{"compound": "trigonal In₂ZrF₆", "space_group": "P3̄m1, #164", "method": "vdW-DF3-opt2", "E_f [eV atom⁻¹]": -2.93}
{"compound": "monoclinic V₃S₂Se₃Te", "space_group": "Cm, #8", "method": "GGA-PBEsol", "net spin moment [μ_B/atom]": 0.26}